{"formula": "alpha-Al2O3", "case": "Pd substituting for Al (Pd_{Al}), total magnetization (μB): 2 for q = -1, 1 for q = -2", "xc": "DD-r²SCAN", "remark": "such values missed their lab check", "relaxation energy (charge -1, from the geometry of charge -2) [eV]": 1.60, "Huang Rhys factor (charge -1, from the geometry of charge -2)": 35, "effective phonon energy (charge -1, along the -1/-2 configuration coordinate) [meV]": 38, "relaxation energy (charge -2, from the geometry of charge -1) [eV]": 1.59, "Huang Rhys factor (charge -2, from the geometry of charge -1)": 38, "effective phonon energy (charge -2, along the -1/-2 configuration coordinate) [meV]": 35}
{"formula": "cubic CaF2", "case": "C at an interstitial site (C_{i})", "xc": "DD-RSH-CAM", "distance from the C atom to its nearest neighbour, Ca (charge -4) [Å]": 2.21}
{"formula": "decomposition of chemisorbed or physisorbed CH3C(CH)CH2 to surface-bound CH3C(CH)CH and H on Al/Ir-terminated IrAl(110)", "xc": "RPBE//rev-vdW-DF2", "activation barrier from the adsorbed reactant [eV]": 0.46}
{"formula": "Ru(0001) (clean surface)", "case": "(cyclopentadienyl)tris(dimethylamido)hafnium adsorbed on a full inhibitor layer of 2,2,6,6-tetramethyl-3,5-heptanedione (enol) (bound by Hthd → C11H19O2* + ½ H2; 1.9 per nm²), surface cell area 1.57 nm²", "xc": "optB88-vdW//r²SCAN+rVV10", "remark": "not checked against measurements", "molecular adsorption energy (negative if bound) [eV]": -0.88}
{"formula": "adsorbed MoCl5 on clean InP(110)", "case": "molecular adsorbate, areal density 0.68 nm⁻²", "xc": "r²SCAN+rVV10", "remark": "this method missed its lab check; partly dissociated, with a bond stretched by over 18%", "adsorption energy (negative if bound) [eV]": -2.43}
{"formula": "InGaZnO4 (amorphous, low density, 4.75 g/cm³)", "case": "In atom (bonded to 5 O at 2.01 to 2.34 Å), defect-free quenched configuration #6", "xc": "HSE06 on r²SCAN geometries", "remark": "such values missed their lab check, which had only other elements; a learned potential made the glass", "quadrupole coupling C_Q of ¹¹⁵In [MHz]": -234}
{"formula": "a 3-atom Mn cluster on bare cubic TaN(100), distorted", "case": "lowest form found, unreacted with the surface", "xc": "RPBE", "remark": "the same calculation in r2SCAN+rVV10 missed its lab check; a much lower form may have been missed; rests on an intact structure that is metastable against reacting with the surface; a soft, vacancy-free slab, unlike the real crystal", "binding energy per atom against isolated adatoms (positive if bound) [eV]": 0.49, "energy to detach one atom as an isolated adatom [eV]": 0.72, "binding energy per atom against free atoms (positive if bound) [eV]": 2.09}
{"formula": "cluster of 4 Co atoms on the clean Ti termination of TiN(111)", "case": "unreacted with the surface", "xc": "GGA-PBEsol", "remark": "the same calculation in r2SCAN+rVV10 missed its lab check; the slab's magnetism may be an artefact; its magnetic state differs between methods", "energy of the heaped or upright form less the flat-lying form [eV]": 1.63}
{"formula": "dried amorphous SiO2 with strained, exposed Si sites, 1.4 free OH/nm² and adsorbed NH3", "case": "molecular adsorbate, areal density 0.69 nm⁻²", "xc": "rev-vdW-DF2//r²SCAN+rVV10", "remark": "the same calculation in r2SCAN+rVV10 missed its lab check; one small patch, and a learned potential made the glass; the surface is metastable, as it has a lower form", "adsorption energy (negative if bound) [eV]": -1.47}
{"formula": "H/Si(001)-(2×1) with one subsurface C atom under the active site", "case": "reaction Si3H8(g) + H* → SiH3* + Si2H6(g) (exchange with a surface group; the molecule's Si atom gives one of its own H atoms to the leaving group, and takes the surface's) at a surface Si atom, 2.36 nm² supercell", "xc": "HSE06-D3(BJ)//r²SCAN+rVV10", "remark": "not checked against measurements; a lower path may exist; the saddle covers only part of the step", "activation barrier (from the adsorbed state) [eV]": 1.92, "transition-state energy (relative to the separated reactants) [eV]": 1.28, "reverse barrier (from the adsorbed products) [eV]": 1.86, "overall barrier (largest rise from any state to a later one, desorption included) [eV]": 1.92}
{"formula": "TMA on Si(111) whose top Si atoms each carry one Cl", "case": "molecular adsorbate, areal density 0.87 nm⁻²", "xc": "RPBE-D3//r²SCAN+rVV10", "remark": "not checked against measurements; counts from the monomer, though the vapour can be largely dimers; at best metastable, as a reacted form is lower in r2SCAN+rVV10", "adsorption energy (negative if bound) [eV]": -0.34}
{"formula": "gaseous Pd(allyl)H", "case": "name: (allyl)hydridopalladium", "xc": "ωB97M-V//ωB97X-D3(BJ)", "remark": "not checked against measurements; unsure, as CCSD(T) disagrees", "adiabatic ionization energy (the cation is rearranged) [eV]": 6.61}
{"formula": "beta-Si3N4", "sg": "P63/m", "case": "Fe on Si's site, charge +1, spin 5/2, about Cs symmetry, nucleus: Si with 4 N at 1.71 to 1.76 Å, 3.23 Å from the atom with the most spin", "xc": "HSE", "remark": "a state with opposed spins is lower; not HSE06's ground state; the isotropic part lacks core polarization", "principal ²⁹Si hyperfine value (smallest in size) [MHz]": 3.73, "principal ²⁹Si hyperfine value (middle in size) [MHz]": 4.90, "principal ²⁹Si hyperfine value (largest in size) [MHz]": 5.01}
{"formula": "indium zinc oxide (amorphous, 5 In per 1 Zn)", "case": "O atom (bonded to 3 In and 1 Zn; 3.49 Å from the defect) at an O vacancy (charge +2; the missing O was bonded to 4 In and 1 Zn; nearest metals Zn at 2.2 Å, In at 2.5 Å, In at 2.6 Å, In at 2.7 Å and In at 2.8 Å)", "xc": "HSE06 on r²SCAN geometries", "remark": "such values missed their lab check; a learned potential made the glass", "quadrupole coupling C_Q of ¹⁷O [MHz]": -3.33}
{"formula": "P21/c monoclinic phase of HfO2 with Sn dopants occupying 6.25% of cation sites", "case": "in-plane cell vectors of the polar phase's (111) plane scaled by +2% biaxial strain, own orientation of lowest energy, one special quasi-random Hf30Sn2O64 cell", "xc": "r²SCAN", "remark": "not checked against measurements", "calculated band gap (counting any defect levels) [eV]": 4.5}
{"formula": "single Ag adatom on freestanding graphene with a four-atom hole (one C and its three neighbours) passivated by one H per rim atom (6 rim atoms)", "case": "transition-state structure for through-plane migration across the sheet", "xc": "r²SCAN+rVV10", "deformation energy of the sheet [eV]": 0.83}
{"formula": "rutile GeO2", "case": "Ge vacancy adjacent to an O vacancy (V_{Ge}–V_{O}), net charge -2 e", "xc": "r²SCAN", "Bader charge of O (one atom 2.0 Å from the defect's centre) [e]": -1.22, "Bader charge of O (mean over 2 atoms 2.2 Å from the defect's centre) [e]": -1.21, "Bader charge of O (one atom 2.3 Å from the defect's centre) [e]": -1.27, "Bader charge of Ge (one atom 2.4 Å from the defect's centre) [e]": 2.49, "Bader charge of Ge (one atom 2.8 Å from the defect's centre) [e]": 2.51, "Bader charge of O (mean over 5 atoms 2.9 Å from the defect's centre) [e]": -1.28}
{"formula": "W(110) (clean surface)", "case": "reaction HfCp(NMe2)3 → C11H22HfN3* + H* (by C-H scission; HfCp(NMe2)3 = (cyclopentadienyl)tris(dimethylamido)hafnium) at a full inhibitor layer of hexanethiol (bound by HexSH → C6H13S* + ½ H2; 6.1 per nm²), less one molecule per cell,, surface cell area 1.48 nm²", "xc": "r²SCAN+rVV10", "remark": "not checked against measurements; from a constrained structure, not a true saddle; the inhibitors move aside, over an unknown barrier; the reference layer relaxed to a lower form", "transition-state energy (relative to the separated reactants) [eV]": 4.88, "activation barrier (from the adsorbed state) [eV]": 5.66, "shift of the transition-state energy by the inhibitor (inhibited less uninhibited surface, each at its best site) [eV]": 8.10}
{"formula": "dissociative electron attachment to gas-phase SbH3 yielding H⁻ and SbH2", "xc": "B2GP-PLYP-D3(BJ)//ωB97X-D3(BJ)", "remark": "not checked against measurements", "thermochemical threshold energy at 0 K [eV]": 2.19}
{"formula": "one magnesium atom incorporated on the rhodium sublattice of RhAl at 2.3 Å below the Al/Rh-terminated (110) face", "xc": "BEEF-vdW on rescaled rev-vdW-DF2 geometries", "remark": "the same calculation in rev-vdW-DF2 missed its lab check on pure metals", "substitution energy (Mg taken from solid Mg, Rh returned to solid Rh) [eV]": 2.04, "segregation energy (from the like site 4.3 Å deep, negative if this site is favored) [eV]": -0.69}
{"formula": "zinc replacing one host atom in the outermost plane of the rhodium (111) surface", "xc": "rev-vdW-DF2", "height of Zn above the clean surface's top atoms [Å]": 0.17, "displacement of Zn from the lattice site [Å]": 0.17, "distance from Zn to the nearest Rh [Å]": 2.71, "Bader charge of Zn [e]": 0.36, "largest displacement of a host atom [Å]": 0.02}
{"formula": "the aqueous cleavage of the Ge-Ge bond of GeH2F-GeH3 (a cluster model of germanium) by HF", "case": "3 further explicit waters, etchant at 1 mol/L, associative path", "xc": "B3LYP-D4/C-PCM", "remark": "this method missed its lab check; ωB97M-V's barriers for Ge and SiGe are far above those from measured etch rates", "Gibbs energy rise at 25 °C (between the two points that set ωB97M-V's barrier) [kJ/mol]": 150.4}
{"formula": "hydroxylated (-111) facet of monoclinic HfO2 holding 2.3 H2O molecules per nm² alongside 2.3 terminal and 2.3 bridging OH groups per nm²", "case": "band of the O-H stretch of hydrogen-bonded OH2 bonded to Hf (3 modes per cell), 1.3 nm² surface cell", "xc": "GGA-PBEsol", "remark": "such values missed their lab check in r2SCAN+rVV10", "harmonic wavenumber (intensity-weighted mean) [cm-1]": 2569}
{"formula": "near-interfacial interstitial H in a stack of nitrided SiO2 on the polar faces of 4H-SiC", "case": "1.2 Å into the amorphous SiO2 from interface 2, the C face, (000-1), of 4H-SiC against nitrided SiO2, bonded to 1 N at charge +1, bonded to 1 O at charge -1", "xc": "r²SCAN", "remark": "one site in one model; a metastable level in HSE06; the H stays a proton, with its electrons on the stack's own atoms; its depth differs with its charge; the same calculation in HSE06 missed its lab check", "transition level above valence band of 4H-SiC (+1/0) [eV]": 1.75}